| compound | space group | case | method | result |
|---|---|---|---|---|
| C24H28B2CaN16O2 | P-1 | (011) surface, ending in H (out of C2H2N) over CHN (out of C3H3N), half a plane of C2N2, C2H2 (out of C3H3N), H, H, C2H2, C2HN (out of C2H2N) and N | r2SCAN+rVV10 | surface energy γ 0.26 J/m² |
| MgZnS2 | P3m1 | (11-20) surface, ending in MgZnS2 over MgZnS2 | DFT (r2SCAN) | out-of-plane displacement of outer magnesium atoms (positive away from the slab centre) -0.24 Å; out-of-plane displacement of outer zinc atoms (positive away from the slab centre) -0.52 Å |
| T2-MgAl2C2 | P-3m1 | C on Al's site | r2SCAN with HSE06 band edges | charge-state transition level (+/0) referenced to the VBM 1.68 eV; donor ionization energy (+/0) 0.82 eV |
| pyrochlore indium germanate | - | H_i center, in the growth environment that most promotes this defect | r2SCAN with HSE06 band edges | ΔHf (EF = E_VBM + Eg/2) -0.03 eV |